DFT results

Pm-3n W(110) on Im-3m Fe(110) was studied in r²SCAN+rVV10, where its ideal work of separation equals 5.03 J/m2, its minimum interfacial distance equals 2.38 Å and its Φ(W) − Φ(Fe) equals -0.320 eV.
Within r²SCAN+rVV10, the cubic cadmium telluride (111)A/tetragonal tantalum borate (110) interface, lattice match 2 is found to have an ideal work of separation of 0.295 J/m2, a minimum interfacial distance of 2.62 Å and an interfacial dipole energy of 0.279 eV.